C15 LaPt2, (100) surface, outermost layer half a plane of La, subsurface 2 Pt by r²SCAN -> tensile surface stress averaged over directions 1.4 N/m
CoRh2Se4 (C2/m), (100) surface, ending in half a plane of Co over 2 Se by r²SCAN -> tensile surface stress averaged over directions 0.6 N/m